bare NiSi(010) surface, indexed in Pnma with b as the shortest axis, reaction Hf(NEtMe)4 → C12H31HfN4* + H* (by C-H scission; Hf(NEtMe)4 = tetrakis(ethylmethylamido)hafnium), simulation cell cross-section 2.26 nm²; r²SCAN+rVV10 (remark: the slab has a lower form); Bader partial charge on the reacting Ni atom in the transition-state structure -0.32 e; Bader partial charge on the reacting Si atom in the transition-state structure 0.80 e; Bader partial charge on the reacting C atom in the transition-state structure 0.13 e; Bader partial charge on the reacting H atom in the transition-state structure -0.04 e